Si, C–As complex (C_i–As_Si), charge -1, atom: C with 2 Si at 1.81 to 1.82 Å and 1 As at 1.88 Å, part of the defect by r2SCAN ΔSCF (remark: such values missed their lab check; one k-point can split like atoms by about 0.3 eV) → C 1s binding energy minus that of carbon substituting for silicon in charge state 0 -2.57 eV, C 1s initial-state CLS vs. C_Si (q = 0) -2.38 eV, final-state contribution to the C 1s core-level shift relative to C on the Si site in charge state 0 -0.19 eV
amorphous-phase InGaZnO4, Zn atom (with a share of the trapped electrons; neighbours O at 2.02, 2.05 and 2.08 Å; nearest metal Ga at 2.50 Å; 1.48 Å from the defect) at an O vacancy (charge 0; the missing O was bonded to 1 Ga and 2 Zn; nearest metals Ga at 1.5 Å, Zn at 1.5 Å, Zn at 2.2 Å, Ga at 3.2 Å and Ga at 3.6 Å) by HSE06 on r2SCAN geometries (remark: such values missed their lab check; a learned potential made the glass) → ⁶⁷Zn quadrupolar coupling constant C_Q 27.1 MHz, electric field gradient asymmetry parameter 0.44
Sn-alloyed CaTiO3 perovskite with 5 Sn on the Ti sublattice per 8 formula units, one quasi-random cell, stress-free, space group P1, pseudocubic axes a ≤ b ≤ c, single domain at 0 K and fixed strain by DFT (LDA) (remark: not checked against measurements; seems to include a switch that may be irreversible; the cell is polar, so this may be a frozen ferroelectric's response; r2SCAN+rVV10 overestimates undoped CaTiO3's permittivity) → a-axis relative permittivity between −1 and +1 MV/cm 80.5, induced dipole moment per unit volume along a at 1 MV/cm (stiffer bias polarity) 3.24 μC/cm2, energy storage density at 1 MV/cm along the a axis, in the stiffer sense 1.53 J/cm³, ΔP_a at E = 1 MV/cm (softer polarity) 10.84 μC/cm2, energy storage density at 1 MV/cm along the a axis, in the softer sense 4.75 J/cm³
bare Ir(111) slab, O atom (in C6H5CoO; bonded to C) of the adsorbed product of the step CoCp(CO)2 → Co(C5H5)(CO)* + CO*, coverage 0.98 per nm² by RPBE ΔSCF on r2SCAN+rVV10 geometries (remark: not checked against measurements; the product may have lower forms) → core-level O 1s binding-energy shift (relative to O bonded to C in gaseous CoCp(CO)2, after adding the adsorbate-free surface's work function) -2.60 eV
silyl-transfer reaction B(CH3)3 + SiH4 → CH3B(CH3)SiH3 + CH4 in the gas phase by transition-state theory with Eckart tunneling on PBE0-D3(BJ)//ωB97X-D3(BJ) (remark: not checked against measurements) → log₁₀ of the rate coefficient in cm³ molecule⁻¹ s⁻¹ at 100 °C in the high-pressure limit -28.3, log₁₀ of the rate coefficient in cm³ molecule⁻¹ s⁻¹ at 200 °C in the high-pressure limit -25.1, log₁₀ of the rate coefficient in cm³ molecule⁻¹ s⁻¹ at 300 °C in the high-pressure limit -23.0, log₁₀ of the rate coefficient in cm³ molecule⁻¹ s⁻¹ at 400 °C in the high-pressure limit -21.4
Ti(N(CH3)2)3(NH3)Cp adsorbed on N/Ti-terminated TiN(100) by rev-vdW-DF2 (remark: this method missed its lab check) → formation energy ΔE_f with respect to solid titanium and gaseous CH4, NH3 and H2 7.63 eV
Si3H8* → SiH3SiH2SiH2* + H* on the Si/Ti-terminated C54-TiSi2(131) surface (lattice parameters a < b < c) by harmonic transition-state theory on rev-vdW-DF2 (remark: this method missed its lab check on barriers; it probably has a faster way to split) → log₁₀ of the forward rate constant k_f (s⁻¹) at 200 °C 13.0, log₁₀ of the forward rate constant k_f (s⁻¹) at 300 °C 13.1, log₁₀ of the forward rate constant k_f (s⁻¹) at 400 °C 13.1, log10 of the reactive sticking coefficient at 300 °C 0.0
clean Si0.5Ge0.5(100) with the p(2×2) buckled-dimer reconstruction, one impact of a neutral 25 eV Ar atom, incident along the normal, on a line that passes 0.80 Å from Ge at the top and 1.81 Å from Ge 1.5 Å below the top, slab at 0 K, at the moment of the greatest force on the projectile by r2SCAN molecular dynamics (remark: one trajectory, not a mean) → total force on the impinging particle 38.8 eV/Å, distance from the impinging particle to its closest germanium neighbor 1.58 Å, projectile depth below the topmost host atom (negative if above) -1.08 Å, projectile kinetic energy 8.89 eV
ZrO2:Mg (Pca2₁, 3.12% cation-site substitution, 1.56% of O sites vacant for charge balance), clamped to the polar phase's (111) plane at +3% biaxial strain, in its own lowest orientation, one quasi-random Zr31MgO63 cell by r2SCAN+rVV10 (remark: the best-oriented polar phase is strongly distorted) → average volume per cation 34.94 Å3, mean in-plane stress (tensile positive) 7.8 GPa
dried amorphous SiO2 substrate with exposed, strained silicon sites and 1.4 × 10¹⁴ free OH groups per cm², C atom (in C6H16HfN2; bonded to 3 H and C; one of 2 alike) of reacted Hf(NEtMe)4 (split into C6H16HfN2 (on O and Si) and 2 × C3H8N (on Si)), coverage 0.69 per nm² by PBEsol ΔSCF on r2SCAN+rVV10 geometries (remark: not checked against measurements; one small patch, and a learned potential made the glass; the surface is metastable, as it has a lower form; other products may be lower) → C 1s binding energy shift relative to C bonded to 3 H and one C in gas-phase Hf(NEtMe)4 -0.11 eV
bare monoclinic HfO2(-111), etch step *HfF + HF(g) → *HfF-F + H (on 1 O) (HF splitting its H-F bond; once the site has reacted with 1 HF), 1.31 nm² cell by r2SCAN+rVV10 (remark: not checked against measurements) → initial-state adsorption energy E_ads (negative values indicate binding) -1.29 eV, reaction energy from the separated reactants to the product -1.54 eV
α-GeSe (space group Pnma), Sn on Ge's site, with the pure elements as reservoirs by r2SCAN+rVV10 with HSE06 band edges (remark: not checked against measurements) → formation energy (E_F = E_g/2) -0.48 eV, most stable charge state with the Fermi level at midgap 0.00 e
Zr-alloyed BaTiO3 perovskite with 6 Zr on the Ti sublattice per 8 formula units, one quasi-random cell, stress-free, space group Cmc21, pseudocubic axes a ≤ b ≤ c by DFT-PBEsol (remark: the same calculation in r2SCAN+rVV10 missed its lab check; the cell is polar, so this may be a frozen ferroelectric's response) → ω_soft (E ∥ a) 78 cm⁻¹, wavenumber of the soft transverse optical phonon polarised along b 78 cm⁻¹, c-axis soft-mode frequency 106 cm⁻¹, a-axis soft-mode contribution normalized to the a-axis ionic dielectric constant 0.13, soft-mode fraction of the ionic dielectric constant along b 0.13, relative weight of the soft mode in the phonon part of the permittivity (E ∥ c) 0.12
ZnO (space group P63mc), I on O's site at the prismatic stacking fault on (11-20), with a shift of 1/2[1-101], charge +1 by PBEsol on r2SCAN geometries (remark: not checked against measurements) → ΔE_seg (site adjacent to the fault plane, nearest position, negative = segregation favored) -0.583 eV
reaction Mo(CH3C(CH2)(CH3)N)((CH3)3CN)Cl2* → Mo((CH3)3CN)Cl2* + CH3C(CH2)(CH3)N* on Mo(110) by r2SCAN+rVV10//rev-vdW-DF2 (remark: this method puts whole depositions too far uphill; a bond is so stretched that an adsorbate may be little more than its pieces) → reaction energy at infinite separation of the adsorbed species -0.06 eV
gas-phase reaction Ba(OtBu)2 → Ba(OtBu) + OtBu by a collision-limit estimate on ωB97M(2)//PBE0-D3(BJ) (remark: not checked against measurements) → log10 of an upper bound on the high-pressure rate constant in s⁻¹ at 200 °C -25.2, log10 of an upper bound on the high-pressure rate constant in s⁻¹ at 300 °C -17.6, log10 of an upper bound on the high-pressure rate constant in s⁻¹ at 400 °C -12.3